Calculated properties

Within phonons alone in PBEsol, at 300 K, LiIrPtIn4 in P4/mmm is found to have a mean free path of electrons at 300 K of 11.8 nm.
AcRhC in P42/mmc, tetragonal was studied in phonons alone in PBEsol, at 300 K, where its mean free path of electrons at 300 K equals 9.7 nm.
Within phonons alone in PBEsol, at 300 K, LiLaSbAs in P4/nmm, tetragonal is found to have a mean free path of electrons at 300 K of 24.3 nm.
Y3CS2 in P-3m1, trigonal was studied in phonons alone in PBEsol, at 300 K, where its mean free path of electrons at 300 K equals 8.9 nm.
Within phonons alone in PBEsol, at 300 K, ScCuSiH in P-6m2 is found to have a mean free path of electrons at 300 K of 7.6 nm.
Within phonons alone in PBEsol, at 300 K, TcRhGa2 in Fm-3m, cubic is found to have a mean free path of electrons at 300 K of 4.1 nm.
Within phonons alone in PBEsol, at 300 K, ZrIn2 in Cmmm, orthorhombic is found to have a mean free path of electrons at 300 K of 10.3 nm.
TaMoN in P4/nmm, tetragonal was studied in phonons alone in PBEsol, at 300 K, where its mean free path of electrons at 300 K equals 16.2 nm.
Pd2AuIn in I4/mmm, tetragonal was studied in phonons alone in PBEsol, at 300 K, where its mean free path of electrons at 300 K equals 22.8 nm.
Within phonons alone in PBEsol, at 300 K, Ni3In2Se2 shandite is found to have a mean free path of electrons at 300 K of 5.4 nm.
Hf2Ni in I4/mcm, tetragonal was studied in phonons alone in PBEsol, at 300 K, where its mean free path of electrons at 300 K equals 2.1 nm.
CoSn-type PtTl was studied in phonons alone in PBEsol, at 300 K, where its mean free path of electrons at 300 K equals 14.3 nm.
Within phonons alone in PBEsol, at 300 K, SrRuBH in P4/nmm, tetragonal is found to have a mean free path of electrons at 300 K of 4.7 nm.
YCo2Si2 in I4/mmm, tetragonal was studied in phonons alone in PBEsol, at 300 K, where its mean free path of electrons at 300 K equals 11.0 nm.
Within phonons alone in PBEsol, at 300 K, HoZn in Pm-3m is found to have a mean free path of electrons at 300 K of 1.9 nm.
Li2IrPd in R-3m, rhombohedral was studied in phonons alone in PBEsol, at 300 K, where its mean free path of electrons at 300 K equals 19.1 nm.
ZrSnTe in P4/nmm, tetragonal was studied in phonons alone in r2SCAN, at 300 K, where its mean free path of electrons at 300 K equals 15.8 nm.
Within phonons alone in PBEsol, at 300 K, CaPtSi3 in I4mm is found to have a mean free path of electrons at 300 K of 8.3 nm.
Within phonons alone in PBEsol, at 300 K, rock-salt titanium nitride in Fm-3m, cubic is found to have a mean free path of electrons at 300 K of 4.4 nm.
Within phonons alone in PBEsol, at 300 K, LaZn2Ga2 in I4/mmm is found to have a mean free path of electrons at 300 K of 13.0 nm.
ThCr2Si2-type ScCo2Si2 was studied in phonons alone in PBEsol, at 300 K, where its mean free path of electrons at 300 K equals 9.1 nm.
NbZn2Ga in P4/mmm, tetragonal was studied in phonons alone in PBEsol, at 300 K, where its mean free path of electrons at 300 K equals 25.2 nm.
Within phonons alone in PBEsol, at 300 K, La2GeSiTe in R3m, rhombohedral is found to have a mean free path of electrons at 300 K of 4.9 nm.
half-Heusler MgPdSb was studied in phonons alone in PBEsol, at 300 K, where its mean free path of electrons at 300 K equals 11.7 nm.